With r2SCAN+rVV10, we obtain for a freestanding (112)-oriented tetragonal HfO2 (P42/nmc) thin film with a thickness of 10 cation layers (Miller indices referred to a 3.6 × 3.6 × 5.2 Å cell, clean surface) (remark: the same calculation in HSE06 missed its lab check; it may have no barrier to the lower form; only metastable; the k-mesh can miss a band edge) a depth of the bulk valence band maximum below the average of the two surface vacuum levels of 7.32 eV.
Calculations on Ni adatom formation via Ni(CH3CH(CH3)NC(CH3)NC(CH3)CH3)* → Ni* + CH3CH(CH3)NC(CH3)NC(CH3)CH3* on the Al-terminated (100) face of NiAl with RPBE//rev-vdW-DF2 (remark: an earlier saddle may be higher) yield a forward activation barrier from the adsorbed reactant of 1.19 eV.
Calculations on an F atom (bonded to Si of the surface; F-surface Si 1.65 Å) of reacted SF6 (split into F4S (with no bond to the surface) and 2 × F (on Si)) on Si0.5Ge0.5(100) surface with OH bound to the Si atom and H to the Ge atom of each dimer, on alternating sides of the row (coverage 0.82 × 10¹⁴ cm⁻²) with r2SCAN ΔSCF on r2SCAN+rVV10 geometries (remark: its lab check passed, but had no case like this; one random arrangement of the alloy; other products may be lower) yield a F 1s core-level binding energy (CLBE, from the surface's pre-adsorption vacuum level, aligned to one measured peak) of 690.19 eV.
Calculations on a Cl atom (in Cl3W; bonded to W, and to Ti of the surface; one of 2 alike) of reacted WCl6 (split into Cl3W (on Si and Ti) and 3 × Cl (on Ti)) on pristine C54 TiSi2(001) (coverage 0.64 × 10¹⁴ cm⁻²) with RPBE ΔSCF on r2SCAN+rVV10 geometries (remark: its lab check passed, but had no case like this; the thin slab distorts; the surface is metastable, as it has a lower form; other products may be lower) yield a BE(Cl 2p3/2) relative to the Fermi edge with single-line experimental calibration of 199.09 eV.
With HSE06 ΔSCF on r2SCAN+rVV10 geometries, we obtain for a surface O atom (bonded to Ti, and to Ti of the adsorbate; 0.1 Å below the adsorbate-free surface's top heavy atom) beside the adsorbed product of the step O-TiI3* + H2O → O-TiI2(OH)* + HI (earlier: TiI4 binds at O-H and loses I as HI) on hydroxylated anatase TiO2(001), with 4.7 terminal OH per nm² (coverage 0.78 per nm²) (remark: its lab check passed, but had no case like this; the real surface's full reconstruction is left out; the product may have lower forms) an O 1s core-level binding energy (CLBE, from the surface's pre-adsorption vacuum level, aligned to one measured peak) of 536.03 eV and an O 1s binding energy shift relative to the substrate peak of 0.27 eV.
Calculations on the reaction Zr(Cp)* + H* → Zr* + CpH* on Al-terminated D023-ZrAl3(110) with rev-vdW-DF2 (remark: this method puts whole depositions too far uphill) yield a ΔE_rxn (species adsorbed separately) of 2.18 eV.
Calculations on a free-standing (011) film of 8 cation layers cut from antipolar orthorhombic (Pbca) Hf0.5Zr0.5O2 (indexed on a 10.0 × 5.2 × 5.1 Å cell, Hf and Zr in alternate planes, with 6 H2O taken up on each face per 73 Å² cell) with r2SCAN+rVV10 (remark: not checked against measurements; some molecules are loosely bound and turn easily; sensitive to the arrangement of H) yield an ECoN in cation layer 7 (numbered from the side with the higher vacuum level) of 6.8 and an ECoN in cation layer 8 (numbered from the side with the higher vacuum level) of 6.5.
With transition-state theory with Eckart tunneling on ωB97M-V//ωB97X-D3(BJ), we obtain for the gas-phase protolysis MoH2Cp2 + HN(CH3)2 → MoH(N(CH3)2)Cp2 + H2 (remark: this method missed its lab check on rates) a log10 per-collision reaction probability (HPL, 100 °C) of -44.3, a log10 per-collision reaction probability (HPL, 200 °C) of -36.1, a log10 per-collision reaction probability (HPL, 300 °C) of -30.8 and a log10 per-collision reaction probability (HPL, 400 °C) of -27.0.
Calculations on the transition state for the gas-phase protolysis reaction BBrF2 + HF → BF3 + HBr (singlet pathway) with ωB97X-D3(BJ) yield a magnitude of ν_imag of 907 cm-1 and a total Hirshfeld charge of the reactant 1 fragment of -0.10 e.
Calculations on an O atom (bonded to 4 In; to 3 In without the defect; 2.64 Å from the defect) at interstitial H (charge -1; as H on metal; nearest metals In at 2.0 Å, In at 2.1 Å, In at 2.4 Å, In at 2.8 Å and In at 3.3 Å) in non-crystalline In2O3 with DFT-r2SCAN (remark: such values missed their lab check; a learned potential made the glass; usually not the lowest form at this charge; the sign means little, as η is near 1) yield a ¹⁷O C_Q of -3.17 MHz and an EFG asymmetry parameter η of 0.93.
Calculations on the reaction SiH2I2* → SiH2I* + I* on Si-terminated tetragonal WSi2(112) precovered with 8.0 Cl per nm² (1.24 nm² cell) with RPBE//rev-vdW-DF2 (remark: the surface itself rearranges; the layer rearranges into a lower form than its reference; the layer has a lower arrangement that the search missed; counts from the reactant's rearranged layer; the top may be too high, as its layer is in a higher form than the reactant's; may include a further rebuilding of the surface; no saddle, and the path may rise further; the reactant is unbound in this method, so this means little) yield a ΔE_max of the proposed path vs. adsorbed reactant of 3.81 eV.
With DFT-r2SCAN, we obtain for an O atom (bonded to 3 Ga; 2.96 Å from the defect) at interstitial H (charge -1; as a hydroxyl; nearest metals Ga at 2.6 Å, In at 2.7 Å, Ga at 2.8 Å, Ga at 3.1 Å and Ga at 3.2 Å) in amorphous In-Ga oxide (In:Ga = 1:5) (remark: such values missed their lab check; a learned potential made the glass; metals trap two of the electrons, and in HSE06 such forms are almost never as stable as charge +1; includes a lasting rearrangement of the glass) a ¹⁷O C_Q of 6.31 MHz and an EFG asymmetry parameter η of 0.10.
With rev-vdW-DF2, we obtain for the band of the Si-O stretch of OH bonded to Si (mixed with the motion of the slab's own bonds; bend of OH bonded to Si; the higher in wavenumber of 2 such; 6 modes per cell) at the reacting site before the step O-MoOCl3* + NH3 → O-MoOCl2(NH2)* + HCl (earlier: MoOCl4 binds at O-H and loses Cl as HCl) on alpha-cristobalite SiO2 (101) surface carrying 4.9 × 10¹⁴ single silanols/cm² (cell area 1.6 nm²) (remark: not checked against measurements) an IR intensity per cell with the field normal to the surface of 590 km/mol.
With DFT-HSE06, we obtain for the C interstitial near the SiO2/4H-SiC(1-100) interface (4H-SiC side of interface 1, 2.4 Å deep, C_1Si_2 in the +2 state, C_1Si_3 in the -2 state) (remark: one site in one model; its depth differs with its charge; this method missed its lab check) a trap energy ET − EV for the -1/-2 transition, with respect to the a-SiO2 valence band of 5.04 eV and a conduction band minimum of amorphous SiO2 minus the (-1/-2) charge transition level of 2.43 eV.
With G0W0@ωB97X-D3(BJ)//ωB97X-D3(BJ), we obtain for gaseous HfCpF (name: (cyclopentadienyl)fluorohafnium) (remark: not checked against measurements; spin-contaminated) a binding energy of the occupied level numbered 1 from the HOMO, degenerate sets counted once of 6.5 eV, a binding energy of the occupied level numbered 2 from the HOMO, degenerate sets counted once of 9.6 eV, a binding energy of the occupied level numbered 3 from the HOMO, degenerate sets counted once of 13.7 eV, a binding energy of the occupied level numbered 4 from the HOMO, degenerate sets counted once of 13.7 eV, a binding energy of the occupied level numbered 5 from the HOMO, degenerate sets counted once of 13.9 eV and a binding energy of the occupied level numbered 6 from the HOMO, degenerate sets counted once of 14.3 eV.
Calculations on interstitial Cl in non-crystalline Ga-Zn oxide of metal ratio Ga:Zn = 5:1 (site where it sits as a chloride ion in charge state -1, Cl bonded to two Zn atoms at 2.24 and 2.45 Å, EF at the CBM, relative to ½Cl2) with HSE06 (relaxed in HSE06) (remark: a learned potential made the glass; not checked against measurements; one site in one model; includes a lasting rearrangement of the glass) yield an E_form, charge state -1 of -1.18 eV.
Calculations on diffusion of interstitial Sn in diniobium nitride (Nb2N) (P-31m, No. 162) with DFT-r2SCAN yield a Bader charge on Sn in the most stable configuration of -0.91 e, a μ(Sn) in the lowest-energy state of 0 μ_B, a ground-state relaxation volume of 28.7 Å^3, a minimum Sn-Nb distance in the ground state of 2.52 angstrom and a minimum Sn-N distance in the ground state of 3.04 angstrom.
Calculations on the reaction Ir(acac)(CO)2* + O* → Ir(acac)(CO)* + CO2* on Ir(111) precovered with 7.4 O per nm² (1.61 nm² cell, acac: acetylacetonate) with optB88-vdW//rev-vdW-DF2 (remark: the same calculation in rev-vdW-DF2 missed its lab check on clean surfaces' barriers; the clean surface's value is doubtful; the barrier may be too low, as DFT didn't follow the whole path; the clean surface's cell may differ in width) yield a ΔEa,app (covered − clean), with gas-phase reference states of 1.91 eV.
With DLPNO-CCSD(T)/CBS//B3LYP-D4 plus ωB97M-V/SMD solvation, we obtain for the splitting of the Ti–N bond of TiF3-NH2 (a molecular model of the oxidised surface of titanium nitride) on reaction with HF in water (with 3 extra explicit water molecules and 1 M etchant, route where the new group first attaches to the metal) (remark: this method missed its lab check; the metal has fewer neighbors than in many solids, so may react far more easily than its film; the metal may hold too few waters; ωB97M-V's barriers on metals are below measured ones) a Δ‡G at 25 °C (greatest increase from the reactants or any preceding local minimum) of 69.2 kJ/mol and a log10(k_Eyring/s⁻¹) per bond at 25 °C with 1 mol/L etchant of 0.7.
Calculations on a defect pair of a Zn substitutional and Fe in an interstitial position (Zn_Si–Fe_i) in silicon (Si) (lowest-energy configuration for each charge state) with DFT-HSE06 yield a formation energy relative to the unstrained crystal at -1.5% hydrostatic volume strain, defect charge 0 of 77 meV, a formation energy relative to the unstrained crystal at +1.5% hydrostatic volume strain, defect charge 0 of -76 meV, a formation energy relative to the unstrained crystal at -2% biaxial strain in the (001) plane, most stable orientation, defect charge 0 of 117 meV, a formation energy relative to the unstrained crystal at +2% biaxial strain in the (001) plane, most stable orientation, defect charge 0 of -140 meV, a formation energy at -1% strain under [110] uniaxial stress relative to the unstrained crystal, charge state 0, energetically most favourable orientation of 8 meV and a formation energy at +1% strain under [110] uniaxial stress relative to the unstrained crystal, charge state 0, energetically most favourable orientation of -50 meV.
With RPBE//rev-vdW-DF2, we obtain for the HCl* → Cl* + H* step on Si-terminated PtSi(011) (axis convention b < a < c) carrying a preadsorbed fluorine density of 10.1 per nm² (surface cell area 1.58 nm²) (remark: the layer has a lower arrangement that the search missed; the barrier may be far too high, as the path may not begin at the reactant's lowest pose; the surface itself rearranges; counts from the reactant's rearranged layer; the top may be too high, as its layer is in a higher form than the reactant's; may include a further rebuilding of the surface; the saddle is mainly another motion than the bond's breaking) a transition-state level on the energy profile, with the gas-phase reactant as zero of 1.02 eV and a ΔEa,app (covered − clean), with gas-phase reference states of 0.82 eV.
With DFT-r2SCAN, we obtain for GaAlAs2 in the P-4m2 structure with 12.5% Be occupancy of the Ga sublattice (1.4×10²¹ cm⁻³) (ordered alloy, neutral dopants in a periodic supercell, undoped r2SCAN lattice parameters, without SOC) (remark: not checked against measurements) an EV − EF (undoped host with the same number of holes in jellium) of 0.285 eV.
Calculations on a C atom (bonded to H and 2 C) of intact adsorbed PhSH on adsorbate-free Co (0001) facet (coverage 1.19 × 10¹⁴ cm⁻²) with PBEsol ΔSCF on r2SCAN+rVV10 geometries (remark: not checked against measurements; at best metastable, as a reacted form is lower) yield a core-level C 1s binding-energy shift (relative to C bonded to H and 2 C in gaseous PhSH, 1.39 and 1.39 Å from its heavy neighbours, after adding the adsorbate-free surface's work function) of -0.31 eV.
With HSE06 on r2SCAN geometries, we obtain for Al substituting for Si at the Si core of a 90° Shockley partial in silicon carbide (SiC) (F-43m, No. 216) (Burgers vector 1/6⟨112⟩, line along ⟨110⟩, glide plane (111), core structure: glide set, with the double-period reconstruction, one defect per 12.3 Å of line) (remark: the same calculation in r2SCAN missed its lab check in Si) a dislocation binding energy for a Fermi level 0.64 eV above the valence band maximum, positive if attractive of 1.88 eV and a dislocation binding energy for a Fermi level 2.23 eV above the valence band maximum, positive if attractive of 0.61 eV.